DFT results

When a N_i-C_i pair in diamond cubic silicon (charge 0, spin 1/2, about Cs symmetry, nucleus: Si with 1 N at 1.74 Å, 1 C at 1.84 Å and 3 Si at 2.32 to 2.50 Å, 1.84 Å from the atom with the most spin, mean of 2 alike) is calculated with r²SCAN on HSE06 geometries, the spin density integrated over the atom's Voronoi cell is 0.009 electrons.